{"formula": "SbAl2NAs2", "sg": "Imm2", "xc": "HSEsol", "density of states within about 0.2 eV of the Fermi level [states/eV per atom]": 0.224}
{"formula": "B19 TiPd", "sg": "Pmma", "case": "-2.4% uniaxial strain along [100]", "xc": "DFT-HSE06", "density of states within about 0.2 eV of the Fermi level [states/eV per atom]": 0.717, "mean Fermi velocity [10⁵ m/s]": 3.908, "energy relative to the unstrained cell [meV/atom]": 4.950, "uniaxial stress, positive in tension [GPa]": -4.348}